DFT results

Task: estimate the r2SCAN+rVV10 result for a (0 0 1)-oriented surface of triclinic Sn2H3CPO3Cl2 (P-1, #2) (terminated by Cl over Sn).
Answer: isotropic part of the surface stress tensor (positive for tension) -0.1 N/m

Q: What does DFT-r2SCAN give for the (100) surface of CuTiF6 (P-1) (ending in half a plane of Cu over F)?
A: The isotropic part of the surface stress tensor (positive for tension) is -0.4 N/m.

Q: What does DFT-r2SCAN give for a (1 1 0)-oriented surface of cubic In3 Mg1 (Pm-3m, #221) (terminated by half a layer of In over MgIn)?
A: The isotropic part of the surface stress tensor (positive for tension) is 0.4 N/m.

Task: estimate the r2SCAN+rVV10 result for the (100) surface of NH4K5Zn4Sn5S17 (I-4m2) (ending in S over 2 K, Sn and ZnS5).
Answer: isotropic part of the surface stress tensor (positive for tension) 0.0 N/m

Task: estimate the DFT-r2SCAN result for a (1 0 0)-oriented surface of tetragonal As1 Ba1 F1 Zn1 (P4/nmm, #129) (terminated by As1 Ba1 F1 Zn1 over As1 Ba1 F1 Zn1).
Answer: isotropic part of the surface stress tensor (positive for tension) 0.2 N/m

Task: estimate the DFT-r2SCAN result for a (10-14)-oriented surface of hexagonal Dy1 Ni1 P1 (P63/mmc, #194) (terminated by NiP over 2 Dy).
Answer: isotropic part of the surface stress tensor (positive for tension) 0.6 N/m

Task: estimate the DFT-r2SCAN result for a (1 0 0)-oriented surface of laurionite (lead hydroxide chloride) (terminated by PbH over O).
Answer: isotropic part of the surface stress tensor (positive for tension) 0.0 N/m

Q: What does r2SCAN+rVV10 give for a (1 1 0)-oriented surface of rock-salt lanthanum monoselenide (Fm-3m, #225) (terminated by half a layer of LaSe over LaSe)?
A: The isotropic part of the surface stress tensor (positive for tension) is 0.8 N/m.

Q: What does DFT-r2SCAN give for a (1 0 2)-oriented surface of tetragonal Ce1 Ga6 Pd1 (P4/mmm, #123) (terminated by Ga over Ga and Ga)?
A: The isotropic part of the surface stress tensor (positive for tension) is 1.2 N/m.

Task: estimate the DFT-r2SCAN result for a (0 0 1)-oriented surface of orthorhombic S2 Sc4 Si1 (Cmcm, #63) (terminated by half a layer of Sc over S, Sc and ScSi).
Answer: isotropic part of the surface stress tensor (positive for tension) 1.3 N/m

Task: estimate the DFT-r2SCAN result for the (100) surface of BaAu3Ge (P4/nmm) (ending in half a plane of Au over BaAuGe).
Answer: isotropic part of the surface stress tensor (positive for tension) 0.6 N/m

Task: estimate the DFT-r2SCAN result for a (1 0 1)-oriented surface of tetragonal Au4 Ga3 (I4/mmm, #139) (terminated by half a layer of Ga over Au).
Answer: isotropic part of the surface stress tensor (positive for tension) -0.1 N/m

Q: What does DFT-r2SCAN give for a (1 1 0)-oriented surface of cubic C1 Cr3 Ga1 (Pm-3m, #221) (terminated by half a layer of Cr over CrGaC)?
A: The isotropic part of the surface stress tensor (positive for tension) is 0.1 N/m.

Task: estimate the DFT-r2SCAN result for a (1 0 3)-oriented surface of tetragonal Ge2 Rh2 Sr1 (I4/mmm, #139) (terminated by Rh over Ge).
Answer: isotropic part of the surface stress tensor (positive for tension) -0.3 N/m

Q: What does DFT-r2SCAN give for a (10-11)-oriented surface of hexagonal Ag1 As1 Sr1 (P63/mmc, #194) (terminated by half a layer of Sr over Ag)?
A: The isotropic part of the surface stress tensor (positive for tension) is 0.0 N/m.

Task: estimate the DFT-r2SCAN result for a (1 0 0)-oriented surface of monoclinic Al2 Ge4 Sr3 (C2/m, #12) (terminated by half a layer of Sr over SrGe).
Answer: isotropic part of the surface stress tensor (positive for tension) 0.4 N/m

Task: estimate the DFT-r2SCAN result for the (101) surface of YBi2Cu2O4Se2 (I4/mmm) (ending in O over Bi).
Answer: isotropic part of the surface stress tensor (positive for tension) 0.5 N/m

Task: estimate the DFT-r2SCAN result for the (100) surface of SrZnPF (P4/nmm) (ending in SrZnPF over SrZnPF).
Answer: isotropic part of the surface stress tensor (positive for tension) 0.0 N/m

Task: estimate the DFT-r2SCAN result for the (110) surface of Sc3Hf2Si4 (P41212) (ending in half a plane of Sc over 2 Si).
Answer: isotropic part of the surface stress tensor (positive for tension) 1.5 N/m

Task: estimate the DFT-r2SCAN result for a (1 1 0)-oriented surface of cubic Al20 Ce1 Cr2 (Fd-3m, #227) (terminated by half a layer of CrAl over 2 Al).
Answer: isotropic part of the surface stress tensor (positive for tension) 2.0 N/m

Task: estimate the DFT-r2SCAN result for the (010) surface of Cu2CdGeSeS3 (Cm) (ending in CuS over CdGeSeS).
Answer: isotropic part of the surface stress tensor (positive for tension) 0.0 N/m

Q: What does r2SCAN+rVV10 give for a (10-10)-oriented surface of hexagonal lanthanum(III) bromide (terminated by Br over Br and La)?
A: The isotropic part of the surface stress tensor (positive for tension) is 0.4 N/m.

Q: What does DFT-r2SCAN give for a (1 1 0)-oriented surface of monoclinic Co3 Ni2 O8 (C2/m, #12) (terminated by O over O and Ni)?
A: The isotropic part of the surface stress tensor (positive for tension) is 0.8 N/m.

Task: estimate the DFT-r2SCAN result for a (10-11)-oriented surface of NiAs-type niobium(II) sulfide (terminated by half a layer of Nb over S).
Answer: isotropic part of the surface stress tensor (positive for tension) 0.0 N/m

Task: estimate the DFT-r2SCAN result for a (0 0 1)-oriented surface of orthorhombic Au1 Ca1 (Cmcm, #63) (terminated by Au1 Ca1 over Au1 Ca1).
Answer: isotropic part of the surface stress tensor (positive for tension) 0.6 N/m

Q: What does DFT-r2SCAN give for a (3 0 1)-oriented surface of tetragonal Ni1 Pt8 (I4/mmm, #139) (terminated by Ni1 Pt8 over Ni1 Pt8)?
A: The isotropic part of the surface stress tensor (positive for tension) is 4.8 N/m.

Q: What does DFT-r2SCAN give for a (0 0 1)-oriented surface of orthorhombic Ni1 O1 Zr3 (Cmcm, #63) (terminated by half a layer of O over Zr)?
A: The isotropic part of the surface stress tensor (positive for tension) is 0.1 N/m.

Q: What does DFT-r2SCAN give for a (0 1 0)-oriented surface of orthorhombic In2 Ir1 (Fddd, #70) (terminated by half a layer of Ir2In2 over In)?
A: The isotropic part of the surface stress tensor (positive for tension) is 1.7 N/m.

Q: What does DFT-r2SCAN give for a (1 0 0)-oriented surface of β-antimony(III,V) oxide (terminated by half a layer of Sb over O)?
A: The isotropic part of the surface stress tensor (positive for tension) is -1.6 N/m.

Q: What does r2SCAN+rVV10 give for a (1 1 0)-oriented surface of cubic Se4 Tl3 V1 (I-43m, #217) (terminated by half a layer of Tl over Se)?
A: The isotropic part of the surface stress tensor (positive for tension) is 0.2 N/m.

Task: estimate the DFT-r2SCAN result for a (2 0 1)-oriented surface of monoclinic Sc3 Se4 (C2/m, #12) (terminated by Se over Sc).
Answer: isotropic part of the surface stress tensor (positive for tension) 1.2 N/m

Task: estimate the DFT-r2SCAN result for a (1 1 0)-oriented surface of cubic C1 Si7 (P-43m, #215) (terminated by half a layer of Si over Si).
Answer: isotropic part of the surface stress tensor (positive for tension) 5.0 N/m